compound & case & theory & remark & result \\
\hline
Ti(CH3CH(CH2)CH3)CpCl2 adsorbed on Al-terminated γ-TiAl(110) & - & rev-vdW-DF2 & - & shortest bond from adsorbate Ti to surface Ti 2.68 Å; shortest bond from adsorbate Ti to surface Al 2.75 Å; shortest bond from adsorbate C to surface Al 2.18 Å; shortest bond from adsorbate Cl to surface Al 2.39 Å; longest Ti-C bond length within the adsorbate 2.65 Å; Ti-H bond length within the adsorbate 2.05 Å \\
TiHCl₃ surface species on an Al₃Ti(110) slab with aluminum termination & - & rev-vdW-DF2 & - & shortest bond from adsorbate Ti to surface Ti 2.72 Å; shortest bond from adsorbate Ti to surface Al 2.82 Å; shortest bond from adsorbate Cl to surface Al 2.34 Å; shortest bond from adsorbate H to surface Al 1.73 Å; longest Ti-Cl bond length within the adsorbate 2.46 Å; Ti-H bond length within the adsorbate 1.86 Å \\
TiI₄ on bare C54-phase TiSi₂(001) & coverage 0.64 per nm², intact & r2SCAN+rVV10 & partly dissociated, with a bond stretched by over 18%; the thin slab distorts; the surface is metastable, as it has a lower form & shortest bond from adsorbate Ti to surface Ti 3.15 Å; shortest bond from adsorbate I to surface Ti 2.80 Å; shortest bond from adsorbate Ti to surface Si 2.49 Å; largest change in I-Ti bond length on adsorption 0.521 Å \\